Compound & Theory & Compound E$_{f}$ per In atom (RPA) [eV] \\
\hline
CsCl-type InPd & derived from the RPA on formation and cohesion (on PBEsol's orbitals) & -1.18 \\